DFT results

| formula | symmetry | case | theory | result |
|---|---|---|---|---|
| 3R-WSe₂ | - | +1% biaxial strain in the (0001) plane | vdW-DF2 | strain energy E_s 2.477 meV per atom; average in-plane stress (tensile positive) 1.697 GPa |
| WMoSi₂ | #44 | - | GGA-PBEsol | bulk elastic modulus 223 GPa |